First-principles data

1. substitutional N at the O site in a-InGaZnO with In:Ga:Zn = 1:4:1, at the position of a host O atom formerly bound to Ga (1.81 Å), Ga (1.93 Å) and Ga (1.94 Å): hybrid DFT (HSE06) (remark: a learned potential made the glass; not checked against measurements, and a related check on crystals missed; the RPA puts such levels lower in energy; one site in one model; includes a lasting rearrangement of the glass) (−1/+1) charge transition level below the CBM 1.39 eV
2. amorphous multicomponent oxide with In, Ga and Zn cations in a mole ratio of 2:3:1, 10 non-hydroxyl O atoms (those within 4 Å of the defect) at interstitial H (charge +1; as a hydroxyl; nearest metals Ga at 2.4 Å, In at 2.6 Å, In at 2.9 Å, Zn at 3.0 Å and Ga at 3.1 Å): DFT (r2SCAN) (remark: not checked against measurements; a learned potential made the glass; includes a lasting rearrangement of the glass; without the cell's charged background, about 0.2 eV higher per unit of positive charge) mean initial-state chemical shift in O 1s binding energy with respect to the same sites in the defect-free host 0.00 eV
3. gas-phase reaction HfBr4 + HF → HfFBr3 + HBr: ωB97M(2)//PBE0-D3(BJ) (remark: not checked against measurements; the barrier from the reactants' complex may be much higher) one-step barrier height in enthalpy at 298 K with respect to the free reactants 10.7 kJ/mol
4. α-cristobalite SiO2(101) with 4.9 single silanols per nm², band of the O-H stretch of weakly hydrogen-bonded OH bonded to Si (2 modes per cell) at the reacting site after the step O-H* + Si(nPr)Cl3 → O-SiCl3* + C3H8, 1.6 nm² cell: r2SCAN+rVV10 (remark: not checked against measurements; the product may have lower forms) surface-normal component of the infrared intensity per cell 85 km/mol
5. hydroxylated MgO(111), with 13.1 bridging OH per nm², gain peak (mostly the antisymmetric C-H stretch of CH3 bonded to Si) in the infrared difference spectrum (after less before, reacting groups only, field normal to the surface, 20 cm-1 line width) of the step O-H* + SiMe3(NMe2) → O-SiMe3* + HNMe2, computational cell 0.9 nm² in area: r2SCAN+rVV10 (remark: not checked against measurements; the product may have lower forms) integrated absorption intensity A gained per cell, as for one IR line of equal height 37 km/mol
6. second intermediate that forms as the HF<sub>2</sub>⁻ ion splits the Si–N bond of an aqueous SiF<sub>3</sub>-N(SiH<sub>3</sub>)<sub>2</sub> cluster used to model Si3N4, 3 further explicit waters, etchant at 1 mol/L, associative path; at this point: adduct: ωB97M-V/SMD//B3LYP-D4 bond order (Wiberg) of the Si–N linkage to the departing fragment 0.59, intrinsic atomic orbital partial charge on the central silicon atom 1.95 e, leaving N atom charge (IAO) -1.33 e
7. N(CH<sub>3</sub>)<sub>3</sub>(ads) on W(110): detailed balance with unit sticking on rev-vdW-DF2 (remark: this method missed its lab check on binding energies) log10 k<sub>des</sub> (s⁻¹) at 200 °C 4.6, log10 k<sub>des</sub> (s⁻¹) at 300 °C 6.7, log10 k<sub>des</sub> (s⁻¹) at 400 °C 8.1
8. MoO((CH<sub>3</sub>)<sub>3</sub>CN)* → MoO* + (CH<sub>3</sub>)<sub>3</sub>CN* on the Mo(111) surface: r2SCAN+rVV10//rev-vdW-DF2 (remark: the same calculation in rev-vdW-DF2 missed its lab check) E<sub>a</sub> from the adsorbed reactant 1.31 eV
9. a-Si<sub>3</sub>N<sub>4</sub> with 4.3 NH<sub>2</sub>/nm² and 4.3 NH/nm², reaction N-H* + Hf(MeCp)2Me2 → N-Hf(MeCp)2Me* + CH4 (Hf(MeCp)2Me2 = dimethylbis(methylcyclopentadienyl)hafnium) at a full inhibitor layer of acetylacetone (enol) (bound by Hacac + NH2* → C5H7O2* + NH3; 3.4 per nm²), less one molecule per cell,, lateral cell area 1.16 nm², under 10 Pa of gas: transition-state theory on r2SCAN+rVV10 (remark: not checked against measurements; a spectator ligand has slipped on or left its metal; its edge-sharing tetrahedra may be unusually reactive; one patch of a glass that a learned potential made; the slab has a lower form; with estimated vibrations) base-10 logarithm of the per-site net rate in s⁻¹ at 150 °C, assuming no competing reactions -22.7, base-10 logarithm of the per-site net rate in s⁻¹ at 250 °C, assuming no competing reactions -19.0, base-10 logarithm of the per-site net rate in s⁻¹ at 350 °C, assuming no competing reactions -16.5
10. reaction Rh(Me-amd)(CO)2(g) + 3 O2(g) → Rh(s) + 4 CO2(g) + 2 HCN(g) + 7/2 H2(g), Me-amd: N,N'-dimethylacetamidinate: CCSD(T) with measured sublimation enthalpies ΔH_298K for the reaction -11.27 eV
11. Ta<sub>4</sub>N<sub>3</sub> in I4/mmm, Ni incorporated on the Ta sublattice (NiTa), ordered alloy, preferred inequivalent site, μ upper bounds from elemental references or spontaneous vacancy formation, without competing compounds: optB86b-vdW on r2SCAN geometries (remark: not checked against measurements) Ni impurity formation energy in the Ta-rich limit, referenced to bulk Ni 1.28 eV, Ni impurity formation energy in the N-rich limit, referenced to bulk Ni 0.48 eV
12. bare Ir(111), reaction ZnEt* → Zn* + Et* (further dissociation; following ZnEt2 → ZnEt* + Et*; the grafted Zn is bonded to three Ir of the surface), 1.02 nm² cell: r2SCAN+rVV10 d(Zn–C) at the TS (bond cleaved) 2.60 Å, lower bound on the size of the imaginary frequency along the reaction coordinate at the TS 53 1/cm
13. Au, Nb at a substitutional site (NbAu): RPBE (remark: the same calculation in PBEsol missed its lab check) Ω<sub>rel</sub> -0.1 Å3, slope of the defect formation energy versus biaxial strain in the (111) plane (tensile positive) 0 meV/%, ∂E<sub>form</sub>/∂ε for [100] uniaxial loading with free lateral relaxation, tensile strain positive 0 meV/%
14. the gas-phase dissociation FeCpH(CO)⁻ → FeCp(CO)⁻ + H: ωB97M-V//ωB97X-D3(BJ) (remark: not checked against measurements; spin-contaminated) 0 K dissociation energy 2.73 eV
15. Fe_Ga near the a-Al<sub>2</sub>O<sub>3</sub>/a-InGaZnO<sub>4</sub> interface, 2.3 Å into the a-InGaZnO<sub>4</sub> from interface 1: TASK (remark: one site in one model; shallow levels aren't counted) stable defect charge at E<sub>F</sub> − E<sub>V</sub> = 0, with E<sub>V</sub> that of a-InGaZnO<sub>4</sub> 1 e, defect charge state with the Fermi level at the conduction band edge of amorphous InGaZnO<sub>4</sub> 0.00 e
16. (-111) face of bare monoclinic ZrO<sub>2</sub>, ordered monolayer of the phosphonic acid C2H7O3P (R-PO(OH)2 → RPO3H* + H*, R = ethyl, H* on a surface anion), Γ = 4.51 molecules nm⁻², 2/cell: r2SCAN+rVV10 on rev-vdW-DF2 geometries (remark: this kind of calculation missed its lab check; such changes were mostly too negative; a proton has passed between the heads, so the equation gives their average form) coating-induced work function change Δφ from the vacuum level shift under flat-band conditions -1.08 eV